Calculated properties

a-InGaZnO<sub>4</sub> at a low density of 5.53 g/cm³, O atom (bonded to 2 In and 1 Ga at 1.81 to 2.17 Å), quenched structure 6, no defects | r2SCAN with semicore states (remark: such values missed their lab check; a learned potential made the glass) | electric quadrupole coupling constant C_Q of the O-17 nucleus: 4.88 MHz